First-principles data

| Compound | Symmetry | Case | Method | Calculated band gap [eV] |
|---|---|---|---|---|
| V2WSi6 | C222 | (001) surface, 19.1 Å film | r²SCAN+rVV10 | 0.0 |
| Y6P2As3Sb | C2/m, #12 | - | DFT-HSE06 | 0.0 |
| Ti-Ta-Bi compound Ti2TaBi | - | slab model of the (110) surface, approximately 12 Å thick, with Sb on the outermost Bi sites | DFT-r2SCAN | 0.0 |
| YAgTe2 (yttrium silver telluride) | P-421m, #113 | - | BEEF-vdW | 0.9 |
| K3WS4 | I-43m | (001) surface, 7.6 Å film | DFT-PBEsol | 0.0 |
| Ba5Sb4 (barium antimonide) | Cmce, #64 | (001) slab, 13.5 Å slab | DFT-HSE06 | 1.2 |
| ordered In0.5Al0.5Cl3 | C2, #5 | 2D sheet, layer count 2 | HSE06+D3 | 5.4 |
| Ti-W-Re compound TiW2Re4 | I4mm, #107 | - | DFT-r2SCAN | 0.0 |
| Zr2NiGe2 (zirconium nickel germanide) | C2/m, #12 | - | DFT-HSE06 | 0.0 |
| Cd3HgS4 | Amm2 | - | DFT-HSE06 | 1.6 |
| Nb-Pd-Al compound NbPd2Al3 | P4/mmm, #123 | (101) slab, 11.3 Å slab | DFT-r2SCAN | 0.0 |
| Al4NP3 | R3m | (11-20) surface, 3.7 Å film | DFT (LDA) | 2.2 |